## Cl interstitial near the amorphous SiO2/amorphous InGaZnO4 interface, depth of 0.1 Å in amorphous InGaZnO4 from interface 2, 1 O neighbor(s) in charge state +1, 1 In and 1 Si neighbor(s) in charge state -1
DFT-HSE06 results
remark: one site in one model; this method missed its lab check
isotropic HFCC (35Cl) of the atom with the largest spin population, charge state 0: 77.0 MHz